DFT results

With DFT (r2SCAN), we obtain for NaAgBi2W4O16 (space group Cm) an energy of mixing from AgBiW2O8 and NaBiW2O8 in the C2/m structure of 0.380 meV/atom.